First-principles data

| formula | symmetry | system | method | remark | result |
|---|---|---|---|---|---|
| beryllium sulphate | I-4, #82 | point defect V_Be (q = 0), 30-atom cell | AM05 | - | total spin moment m_s of the cell 2 μB; maximum local spin moment 0.280 μB |
| nickel ditelluride | Pa-3, #205 | point defect Cr_Ni, 1 in 8 | GGA-PBEsol | doubtful: the moment doesn't fit the electron count, so bands are partly filled on this k-mesh | total spin moment m_s of the cell 3.504 μB; maximum local spin moment 2.480 μB |
| InAlP2 | R3m | neutral Al vacancy (site 3 of 4), 48-atom cell | PBE+D3 | doubtful: the moment doesn't fit the electron count, so bands are partly filled on this k-mesh | total spin moment m_s of the cell 2.349 μB; maximum local spin moment 0.544 μB |
| SnSi3 | R3m | Mg substituting for Si (site 2 of 6), 1 in 24 | r2SCAN meta-GGA | doubtful | total spin moment m_s of the cell 0.296 μB; maximum local spin moment 0.031 μB |
| In2AlN3 | P3m1 | neutral Al vacancy, 24-atom cell | r2SCAN meta-GGA | - | total spin moment m_s of the cell 3 μB; maximum local spin moment 0.579 μB |
| calcite-type AlBO3 | R-3c | Si substituting for B, 1 in 8 | GGA-PBEsol | - | total spin moment m_s of the cell 1 μB; maximum local spin moment 0.119 μB |
| Al5PAs3Sb | R3m, #160 | point defect Sn_As (site 1 of 3), 1 in 12 | GGA-PBE | doubtful | total spin moment m_s of the cell 0.078 μB; maximum local spin moment 0.025 μB |
| hafnium nitride iodide | - | point defect V_N (q = 0) in a sheet, under -2% of biaxial strain in its plane, 24-atom cell | revPBE | doubtful | total spin moment m_s of the cell 0.005 μB; maximum local spin moment 0.001 μB |
| Si6CN7 | Pm | middle pair | GGA-PBEsol | doubtful: the moment doesn't fit the electron count, so bands are partly filled on this k-mesh | total spin moment m_s of the cell 1.5 μB; maximum local spin moment 0.332 μB |
| Mg2AlNbO6 | R3, #146 | point defect Si_Al, 1 in 4 | DFT-LDA | - | total spin moment m_s of the cell 1 μB; maximum local spin moment 0.212 μB |
| chromium(III) bromide | R-3, #148 | point defect V_Cr (q = 0), 32-atom cell | r2SCAN meta-GGA | - | total spin moment m_s of the cell 18 μB; maximum local spin moment 3.033 μB |
| Ga2AlN3 | I-4m2, #119 | point defect V_Ga (q = 0), 30-atom cell | GGA-PBE | - | total spin moment m_s of the cell 3 μB; maximum local spin moment 0.233 μB |
| Y2ScAlN4 | R3m, #160 | point defect V_Sc (q = 0), 32-atom cell | GGA-PBEsol | - | total spin moment m_s of the cell 1.096 μB; maximum local spin moment 0.112 μB |
| GaAl2N3 | Cm, #8 | point defect V_Ga (q = 0) (site 1 of 2), 36-atom cell | GGA-PBE | - | total spin moment m_s of the cell 3.001 μB; maximum local spin moment 0.436 μB |
| CdGa2GeN4 | I-4, #82 | point defect V_Ga (q = 0) (site 1 of 2), 32-atom cell | GGA-PBEsol | doubtful | total spin moment m_s of the cell 0.998 μB |
| Hf3ZrO8 | Amm2 | V substituting for Hf (site 2 of 2), 1 in 6 | GGA-PBEsol | - | total spin moment m_s of the cell 1 μB; maximum local spin moment 0.944 μB |
| zirconium(IV) sulfide | - | point defect V_Zr (q = 0) in a sheet, 36-atom cell | GGA-PBE | doubtful: the moment doesn't fit the electron count, so bands are partly filled on this k-mesh | total spin moment m_s of the cell 3 μB; maximum local spin moment 0.452 μB |
| smithsonite (zinc(II) carbonate) | - | point defect V_C (q = 0), 40-atom cell | GGA-PBEsol | - | total spin moment m_s of the cell 4 μB; maximum local spin moment 0.996 μB |
| Be3MgO4 | I-42m, #121 | point defect Ga_Mg, 1 in 8 | AM05 | - | total spin moment m_s of the cell 0.927 μB; maximum local spin moment 0.251 μB |
| RuCo3GeSi3 | R3, #146 | point defect Pd_Ru, 1 in 4 | GGA-PBE | - | total spin moment m_s of the cell 1.602 μB; maximum local spin moment 0.278 μB |
| indium(III) nitride | - | point defect C_N, 12.5% C | r2SCAN meta-GGA | - | total spin moment m_s of the cell 0.907 μB; maximum local spin moment 0.246 μB |
| Bi2Sb2SeTe5 | - | point defect Sn_Sb in a sheet, 1 in 4 | DFT-LDA | doubtful: the moment doesn't fit the electron count, so bands are partly filled on this k-mesh | total spin moment m_s of the cell 0.727 μB; maximum local spin moment 0.106 μB |
| Sn2PtS4Se2 | P3m1, #156 | point defect As_Se (next to 3 Pt), 1 in 8 | GGA-PBE | doubtful: the moment doesn't fit the electron count, so bands are partly filled on this k-mesh | total spin moment m_s of the cell 0.778 μB; maximum local spin moment 0.184 μB |
| GeSiN2O | Cm, #8 | point defect V_Ge (q = 0), under -1.5% of biaxial strain in the (001) plane (on the ordered crystal's own axes), 35-atom cell | PBEsol+D3(BJ) | - | total spin moment m_s of the cell 4 μB; maximum local spin moment 0.760 μB |
| SnSi4C5 | P3m1 | neutral Si vacancy (site 2 of 4), 30-atom cell | GGA-PBE | doubtful: the moment doesn't fit the electron count, so bands are partly filled on this k-mesh | total spin moment m_s of the cell 1.795 μB; maximum local spin moment 0.661 μB |
| LaYAl2O6 | R32 | neutral Y vacancy, 40-atom cell | r2SCAN meta-GGA | - | total spin moment m_s of the cell 3 μB; maximum local spin moment 0.313 μB |
| cesium manganese triiodide | P63/mmc, #194 | point defect K_Cs, 1 in 6 | GGA-PBE | - | total spin moment m_s of the cell 0.000 μB; maximum local spin moment 4.323 μB |
| Cd2SeTe | R3m, #160 | point defect V_Cd (q = 0) (next to 1 Se and 3 Te), 28-atom cell | vdW-DF | doubtful: the moment doesn't fit the electron count, so bands are partly filled on this k-mesh | total spin moment m_s of the cell 0.745 μB; maximum local spin moment 0.170 μB |
| Sn3Ge2 | Cm, #8 | point defect V_Sn (q = 0) (site 2 of 6), 30-atom cell | GGA-PBEsol | doubtful | total spin moment m_s of the cell 0.162 μB; maximum local spin moment 0.021 μB |
| Mg2Cd4S5Se | P3m1 | Au substituting for Mg (next to 1 S and 3 Se), 1 in 6 | HSE06 hybrid DFT | doubtful | total spin moment m_s of the cell 0.000 μB; maximum local spin moment 0.000 μB |
| GeCrTe3 | - | neutral Te-on-Cr antisite in a sheet, 30-atom cell | r2SCAN meta-GGA | - | total spin moment m_s of the cell 16 μB; maximum local spin moment 3.452 μB |
| Cd2PI | P3m1, #156 | point defect V_Cd (q = 0) (4-fold site), 36-atom cell | PBE+D3 | doubtful: the moment doesn't fit the electron count, so bands are partly filled on this k-mesh | total spin moment m_s of the cell 1 μB; maximum local spin moment 0.956 μB |